Relaxed structures from a DFT study of these cases:
- a 2-atom Sb cluster on θ-TaN(0001), with a full layer of NH in the places of the next N
- a single Sb adatom on θ-TaN(0001), with a full layer of NH in the places of the next N
- a 3-atom Sb cluster on θ-TaN(0001), with a full layer of NH in the places of the next N
- a 4-atom Sb cluster on θ-TaN(0001), with a full layer of NH in the places of the next N

They can include metastable forms and reference structures, such as a clean host or a free molecule. Learned potentials proposed many of the starting structures, and made any amorphous part.

A slab (H12N48Sb4Ta48, net moment 0.6 μB), relaxed in r2SCAN+rVV10 with the first 36 atoms held:
112
Lattice="10.1499 0 0 -5.0749 8.79 0 0 0 29.4" pbc="T T F"
Ta 0 0 2
Ta 5.075 0 2
Ta 2.537 1.465 2
Ta 7.612 1.465 2
Ta 0 2.93 2
Ta 5.075 2.93 2
Ta -2.538 4.395 2
Ta 2.537 4.395 2
Ta 0 5.86 2
Ta 5.075 5.86 2
Ta -2.538 7.325 2
Ta 2.537 7.325 2
N 3.383 0 3.44
N 8.458 0 3.44
N 0.846 1.465 3.44
N 5.921 1.465 3.44
N -1.692 2.93 3.44
N 3.383 2.93 3.44
N 0.846 4.395 3.44
N 5.921 4.395 3.44
N -1.692 5.86 3.44
N 3.383 5.86 3.44
N -4.229 7.325 3.44
N 0.846 7.325 3.44
Ta 0 0 4.88
Ta 5.075 0 4.88
Ta 2.537 1.465 4.88
Ta 7.612 1.465 4.88
Ta 0 2.93 4.88
Ta 5.075 2.93 4.88
Ta -2.538 4.395 4.88
Ta 2.537 4.395 4.88
Ta 0 5.86 4.88
Ta 5.075 5.86 4.88
Ta -2.538 7.325 4.88
Ta 2.537 7.325 4.88
N 3.382 0 6.314
N 8.459 0 6.315
N 0.846 1.465 6.315
N 5.921 1.466 6.314
N -1.692 2.93 6.315
N 3.383 2.93 6.316
N 0.846 4.394 6.315
N 5.92 4.395 6.315
N -1.692 5.86 6.315
N 3.384 5.86 6.315
N -4.23 7.325 6.315
N 0.846 7.325 6.313
Ta 0 0 7.77
Ta 5.074 0.001 7.768
Ta 2.537 1.465 7.77
Ta 7.612 1.465 7.768
Ta 0 2.929 7.771
Ta 5.075 2.93 7.77
Ta -2.538 4.395 7.769
Ta 2.537 4.395 7.77
Ta 0 5.86 7.768
Ta 5.075 5.86 7.771
Ta -2.538 7.325 7.768
Ta 2.538 7.325 7.768
N 3.391 0.001 9.17
N 0.843 1.47 9.175
N 5.916 1.458 9.171
N -1.685 2.93 9.172
N 3.384 2.929 9.174
N 0.843 4.391 9.174
N 5.918 4.4 9.175
N -1.69 5.86 9.167
N 3.388 5.86 9.173
N 0.842 7.331 9.172
N 5.917 7.32 9.173
N 3.382 8.789 9.167
Ta 5.072 0.002 10.638
Ta 2.544 1.477 10.64
Ta 7.619 1.453 10.633
Ta -0.002 2.93 10.647
Ta 5.061 2.929 10.642
Ta -2.529 4.405 10.641
Ta 2.544 4.383 10.639
Ta -0.017 5.859 10.632
Ta 5.074 5.862 10.647
Ta -2.529 7.312 10.635
Ta 2.547 7.339 10.632
Ta 5.061 8.788 10.642
N 0.854 7.312 11.846
N 8.46 0.007 11.855
N 0.852 1.456 11.869
N 5.936 1.479 11.856
N 3.384 2.927 11.865
N 8.444 2.93 11.866
N 0.857 4.409 11.861
N 5.926 4.385 11.869
N -1.702 5.86 11.854
N 3.366 5.856 11.86
N -4.223 7.336 11.867
N -1.716 8.785 11.856
H 8.417 0.012 12.872
H 0.86 1.441 12.883
H 5.957 1.457 12.873
H 3.38 2.926 12.879
H 8.418 2.918 12.879
H 5.939 4.373 12.882
H 0.871 4.46 12.876
H -1.68 5.884 12.873
H 3.315 5.861 12.876
H -4.203 7.349 12.88
H 0.864 7.3 12.862
H -1.719 8.766 12.873
Sb 1.731 6.041 15.408
Sb 2.231 8.784 15.434
Sb 4.568 0.448 15.474
Sb -1.009 6.499 15.458

A slab (H12N48Sb4Ta48, net moment 0.2 μB), relaxed in RPBE with the first 36 atoms held:
112
Lattice="10.1499 0 0 -5.0749 8.79 0 0 0 29.4" pbc="T T F"
Ta 0 0 2
Ta 5.075 0 2
Ta 2.537 1.465 2
Ta 7.612 1.465 2
Ta 0 2.93 2
Ta 5.075 2.93 2
Ta -2.538 4.395 2
Ta 2.537 4.395 2
Ta 0 5.86 2
Ta 5.075 5.86 2
Ta -2.538 7.325 2
Ta 2.537 7.325 2
N 3.383 0 3.44
N 8.458 0 3.44
N 0.846 1.465 3.44
N 5.921 1.465 3.44
N -1.692 2.93 3.44
N 3.383 2.93 3.44
N 0.846 4.395 3.44
N 5.921 4.395 3.44
N -1.692 5.86 3.44
N 3.383 5.86 3.44
N -4.229 7.325 3.44
N 0.846 7.325 3.44
Ta 0 0 4.88
Ta 5.075 0 4.88
Ta 2.537 1.465 4.88
Ta 7.612 1.465 4.88
Ta 0 2.93 4.88
Ta 5.075 2.93 4.88
Ta -2.538 4.395 4.88
Ta 2.537 4.395 4.88
Ta 0 5.86 4.88
Ta 5.075 5.86 4.88
Ta -2.538 7.325 4.88
Ta 2.537 7.325 4.88
N 3.383 0 6.335
N 8.458 0 6.336
N 0.845 1.465 6.335
N 5.921 1.465 6.335
N -1.692 2.93 6.335
N 3.383 2.93 6.335
N 0.845 4.395 6.335
N 5.921 4.395 6.335
N -1.692 5.86 6.336
N 3.383 5.86 6.335
N -4.229 7.325 6.335
N 0.846 7.324 6.335
Ta 0 0 7.814
Ta 5.075 -0.001 7.814
Ta 2.537 1.465 7.813
Ta 7.612 1.464 7.814
Ta 0 2.929 7.814
Ta 5.075 2.93 7.814
Ta -2.538 4.395 7.814
Ta 2.537 4.395 7.814
Ta 0 5.859 7.815
Ta 5.075 5.86 7.814
Ta -2.538 7.324 7.814
Ta 2.537 7.324 7.815
N 3.383 0 9.239
N 8.458 -0.001 9.24
N 0.846 1.465 9.239
N 5.92 1.464 9.24
N -1.692 2.93 9.24
N 3.383 2.929 9.238
N 0.846 4.394 9.24
N 5.92 4.394 9.239
N -1.692 5.859 9.24
N 3.383 5.859 9.24
N -4.229 7.325 9.24
N 0.846 7.324 9.24
Ta 10.149 -0.001 10.726
Ta 2.537 1.464 10.724
Ta 7.612 1.464 10.725
Ta -0.001 2.929 10.726
Ta 5.075 2.929 10.723
Ta -2.538 4.395 10.725
Ta 2.538 4.394 10.724
Ta 0 5.859 10.726
Ta 5.075 5.86 10.726
Ta -2.537 7.325 10.726
Ta 2.537 7.324 10.727
Ta 0 8.789 10.724
N 8.458 -0.001 11.981
N 0.846 1.464 11.979
N 5.92 1.464 11.978
N 3.382 2.929 11.976
N 8.457 2.929 11.98
N 0.846 4.393 11.981
N 5.92 4.394 11.978
N -1.692 5.859 11.98
N 3.383 5.858 11.98
N -4.229 7.325 11.981
N 0.846 7.324 11.981
N -1.692 8.789 11.977
H 3.383 0.01 12.996
H 8.454 0.001 12.999
H 0.858 1.464 12.997
H 5.913 1.465 12.996
H 3.39 2.928 12.995
H 8.447 2.931 12.998
H 0.857 4.391 12.999
H 5.912 4.38 12.996
H 3.383 5.842 12.999
H -1.694 5.858 12.998
H -4.228 7.324 12.998
H 0.844 7.332 12.999
Sb 3.418 0.932 16.244
Sb 6.541 3.124 16.508
Sb 3.79 3.702 16.559
Sb 5.985 0.485 17.288

A slab (H12N48Sb4Ta48, net moment 1.1 μB), relaxed in r2SCAN+rVV10 with the first 36 atoms held:
112
Lattice="10.1499 0 0 -5.0749 8.79 0 0 0 29.4" pbc="T T F"
Ta 0 0 2
Ta 5.075 0 2
Ta 2.537 1.465 2
Ta 7.612 1.465 2
Ta 0 2.93 2
Ta 5.075 2.93 2
Ta -2.538 4.395 2
Ta 2.537 4.395 2
Ta 0 5.86 2
Ta 5.075 5.86 2
Ta -2.538 7.325 2
Ta 2.537 7.325 2
N 3.383 0 3.44
N 8.458 0 3.44
N 0.846 1.465 3.44
N 5.921 1.465 3.44
N -1.692 2.93 3.44
N 3.383 2.93 3.44
N 0.846 4.395 3.44
N 5.921 4.395 3.44
N -1.692 5.86 3.44
N 3.383 5.86 3.44
N -4.229 7.325 3.44
N 0.846 7.325 3.44
Ta 0 0 4.88
Ta 5.075 0 4.88
Ta 2.537 1.465 4.88
Ta 7.612 1.465 4.88
Ta 0 2.93 4.88
Ta 5.075 2.93 4.88
Ta -2.538 4.395 4.88
Ta 2.537 4.395 4.88
Ta 0 5.86 4.88
Ta 5.075 5.86 4.88
Ta -2.538 7.325 4.88
Ta 2.537 7.325 4.88
N 3.383 0 6.314
N 8.458 0 6.316
N 0.846 1.465 6.314
N 5.92 1.465 6.314
N -1.692 2.93 6.314
N 3.383 2.93 6.316
N 0.846 4.395 6.314
N 5.92 4.395 6.314
N -1.692 5.86 6.315
N 3.383 5.86 6.314
N -4.229 7.325 6.314
N 0.846 7.325 6.314
Ta 0 0 7.769
Ta 5.075 0 7.77
Ta 2.537 1.465 7.77
Ta 7.612 1.465 7.769
Ta 0 2.93 7.77
Ta 5.075 2.93 7.769
Ta -2.538 4.395 7.769
Ta 2.537 4.395 7.77
Ta 0 5.86 7.769
Ta 5.075 5.86 7.77
Ta -2.538 7.325 7.769
Ta 2.537 7.325 7.77
N 3.389 0 9.174
N 8.458 0 9.172
N 0.843 1.47 9.174
N 5.917 1.46 9.173
N -1.686 2.93 9.173
N 3.383 2.93 9.172
N 0.843 4.39 9.173
N 5.918 4.4 9.173
N -1.692 5.86 9.171
N 3.389 5.86 9.174
N 0.843 7.33 9.174
N 5.917 7.32 9.173
Ta 10.133 0.001 10.637
Ta 2.545 1.478 10.639
Ta 7.619 1.451 10.636
Ta 0 2.931 10.641
Ta 5.059 2.929 10.636
Ta -2.53 4.409 10.635
Ta 2.547 4.381 10.637
Ta -0.016 5.86 10.636
Ta 5.075 5.861 10.641
Ta -2.53 7.312 10.636
Ta 2.545 7.339 10.639
Ta -0.001 8.788 10.642
N 3.369 -0.001 11.869
N 8.458 0.001 11.869
N 0.852 1.453 11.869
N 5.926 1.475 11.867
N 3.384 2.93 11.869
N 8.444 2.93 11.862
N 0.854 4.407 11.867
N 5.927 4.383 11.862
N -1.692 5.861 11.863
N 3.37 5.86 11.869
N -4.223 7.339 11.867
N 0.852 7.313 11.869
H 8.459 0.008 12.881
H 0.857 1.439 12.882
H 5.933 1.486 12.88
H 3.39 2.934 12.881
H 8.428 2.922 12.876
H 0.875 4.426 12.88
H 5.929 4.363 12.876
H -1.687 5.87 12.876
H 3.354 5.857 12.882
H 0.857 7.293 12.882
H -4.216 7.367 12.88
H -1.726 8.784 12.882
Sb 6.8 2.97 15.415
Sb -0.915 4.396 15.4
Sb 6.78 5.792 15.398
Sb -2.539 4.4 17.722

A slab (H12N48Sb4Ta48), relaxed in RPBE with the first 36 atoms held:
112
Lattice="10.1499 0 0 -5.0749 8.79 0 0 0 29.4" pbc="T T F"
Ta 0 0 2
Ta 5.075 0 2
Ta 2.537 1.465 2
Ta 7.612 1.465 2
Ta 0 2.93 2
Ta 5.075 2.93 2
Ta -2.538 4.395 2
Ta 2.537 4.395 2
Ta 0 5.86 2
Ta 5.075 5.86 2
Ta -2.538 7.325 2
Ta 2.537 7.325 2
N 3.383 0 3.44
N 8.458 0 3.44
N 0.846 1.465 3.44
N 5.921 1.465 3.44
N -1.692 2.93 3.44
N 3.383 2.93 3.44
N 0.846 4.395 3.44
N 5.921 4.395 3.44
N -1.692 5.86 3.44
N 3.383 5.86 3.44
N -4.229 7.325 3.44
N 0.846 7.325 3.44
Ta 0 0 4.88
Ta 5.075 0 4.88
Ta 2.537 1.465 4.88
Ta 7.612 1.465 4.88
Ta 0 2.93 4.88
Ta 5.075 2.93 4.88
Ta -2.538 4.395 4.88
Ta 2.537 4.395 4.88
Ta 0 5.86 4.88
Ta 5.075 5.86 4.88
Ta -2.538 7.325 4.88
Ta 2.537 7.325 4.88
N 3.383 0 6.335
N 8.458 0 6.335
N 0.846 1.465 6.335
N 5.92 1.465 6.335
N -1.692 2.93 6.335
N 3.383 2.93 6.335
N 0.846 4.395 6.335
N 5.92 4.395 6.335
N -1.692 5.86 6.335
N 3.383 5.86 6.335
N -4.229 7.325 6.335
N 0.846 7.325 6.335
Ta 0 0 7.814
Ta 5.075 0 7.814
Ta 2.537 1.465 7.814
Ta 7.612 1.465 7.814
Ta 0 2.93 7.814
Ta 5.075 2.93 7.814
Ta -2.538 4.395 7.814
Ta 2.537 4.395 7.814
Ta 0 5.86 7.814
Ta 5.075 5.86 7.814
Ta -2.538 7.325 7.814
Ta 2.537 7.325 7.814
N 3.383 0 9.24
N 8.458 0 9.24
N 0.846 1.465 9.24
N 5.921 1.465 9.24
N -1.692 2.93 9.24
N 3.383 2.93 9.24
N 0.846 4.395 9.24
N 5.92 4.395 9.24
N -1.692 5.86 9.24
N 3.383 5.86 9.24
N -4.229 7.325 9.24
N 0.846 7.325 9.24
Ta 0 0 10.725
Ta 5.075 0 10.725
Ta 2.537 1.465 10.725
Ta 7.612 1.465 10.726
Ta 0 2.93 10.725
Ta 5.075 2.93 10.725
Ta -2.538 4.395 10.725
Ta 2.537 4.395 10.725
Ta 0 5.86 10.726
Ta 5.075 5.86 10.726
Ta -2.538 7.325 10.726
Ta 2.537 7.325 10.725
N 3.383 0 11.983
N 8.458 0 11.983
N 0.845 1.465 11.983
N 5.92 1.465 11.983
N -1.692 2.93 11.983
N 3.383 2.93 11.983
N 0.846 4.395 11.983
N 5.921 4.395 11.983
N -1.692 5.86 11.983
N 3.383 5.86 11.983
N -4.23 7.325 11.983
N 0.846 7.325 11.983
H 8.459 0.001 13.001
H 0.844 1.465 13.001
H 5.92 1.465 13.001
H -1.691 2.929 13
H 3.384 2.931 13.001
H 0.846 4.395 13.001
H 5.92 4.395 13
H -1.692 5.861 13
H 3.384 5.859 13.001
H -4.229 7.325 13.001
H 0.844 7.325 13.001
H -1.692 8.789 13.001
Sb 6.793 2.958 16.711
Sb -0.89 4.41 16.71
Sb 6.769 5.821 16.707
Sb 7.607 4.399 19.048
